GaAl$_4$As$_3$P$_2$ in R3m by PET-OMAD-S (machine-learned potential) => bulk modulus B$_0$ 72 GPa